Formula  Case  Functional  Remark  Orders of magnitude by which uptake on Mo(110) is faster than on SiO2 at 150 °C
clean Mo(110) surface versus an a-SiO2 surface with 4.1 OH groups per nm²  initial uptake of bis(tert-butylimido)bis(dimethylamido)molybdenum after the inhibitor bis(dimethylamino)dimethylsilane (100 Pa; a layer with a one-molecule gap in each cell wherever it stays), precursor supplied at 10 Pa  transition-state theory on optB88-vdW//r²SCAN+rVV10 (no better than guessing on published processes)  r2SCAN+rVV10 missed its lab check on sticking probabilities; first steps on ideal surfaces, not a film's selectivity; one patch of a glass that a learned potential made; the slab has a lower form; this approach missed its lab check on selectivity; uptake on Mo(110) is rough; uptake on SiO2 is rough  2.4